Compound; Case; Method; Remark; Result
N on O's site in amorphous In-Ga-Zn oxide (In:Ga:Zn = 3:1:2); at an O site originally bonded to In at 2.07 Å, In at 2.13 Å, In at 2.15 Å; HSE06 (relaxed in HSE06); "a learned potential made the glass; not checked against measurements, and a related check on crystals missed; one site in one model"; "trap depth Ec − Et (-/0) -0.34 eV; acceptor ionization energy (-/0) 2.73 eV"
self-trapped holes (a peroxide at charge +2) in amorphous In-Zn oxide (In:Zn = 5:1); on atoms within a few Å of an O site at the top of the valence band, originally bonded to Zn at 1.94 Å, In at 2.08 Å, In at 2.11 Å, Zn at 2.18 Å; r²SCAN; "a learned potential made the glass; not checked against measurements, and a related check on crystals missed; one site in one model"; "trap depth Ec − Et (0/2+) 0.88 eV; trap level Et − Ev (0/2+) 0.05 eV"
single Ag atom adsorbed on a suspended h-BN monolayer; -; dielectric-dependent range-separated hybrid r²SCAN; "the electrons may not be bound; the conduction band edge is a weakly bound state; such values missed their lab check"; trap depth Ec − Et (-/0) 1.61 eV
N dopant at the O site of amorphous Ga-Zn-O with cation ratio Ga:Zn = 1:1; oxygen site, original nearest neighbors: Ga 1.83 Å, Zn 1.97 Å, Zn 2.07 Å, Zn 2.31 Å; r²SCAN; "a learned potential made the glass; not checked against measurements, and a related check on crystals missed; a single hole may be bound too weakly; one site in one model"; "donor ionization energy (0/+) 1.33 eV; trap depth Ec − Et (-/0) 0.76 eV; trap level Et − Ev (0/+) 0.29 eV; acceptor ionization energy (-/0) 0.86 eV"
nitrogen substituting for oxygen in amorphous indium gallium zinc oxide (In:Ga:Zn = 4:1:1); O site with bonds of 2.00 Å to Ga, 2.07 Å to Zn, and 2.27 and 2.30 Å to In before substitution; HSE06; "a learned potential made the glass; not checked against measurements, and a related check on crystals missed; the RPA puts such levels lower in energy; one site in one model"; trap depth Ec − Et (-/+) 0.21 eV
intact O2 molecule in the interstitial space of amorphous In–Ga–Zn oxide (In/Ga/Zn = 1/2/1); at a site beside a void where it rests at charge 0 as a triplet O2 molecule, with O bonded to In at 2.59 Å, and O bonded to In at 2.45 Å; HSE06 (relaxed in HSE06); "a learned potential made the glass; not checked against measurements, and a related check on crystals missed; one site in one model"; trap depth Ec − Et (2-/0) 0.96 eV
F on O's site in amorphous In-Ga oxide (In:Ga = 2:1); at an O site originally bonded to Ga at 1.84 Å, In at 2.11 Å, In at 2.20 Å; HSE06 (relaxed in HSE06); "a learned potential made the glass; not checked against measurements; one site in one model"; trap depth Ec − Et (-/+) -0.96 eV
N dopant at the O site of amorphous In-Ga-O with cation ratio In:Ga = 1:2; at an O position whose bonds measured 1.81 and 1.86 Å to Ga and 2.06 Å to In before the defect was introduced; DD-PBE0; "a learned potential made the glass; not checked against measurements, and a related check on crystals missed; one site in one model"; "trap depth Ec − Et (-/+) 1.42 eV; trap level Et − Ev (-/+) 2.49 eV"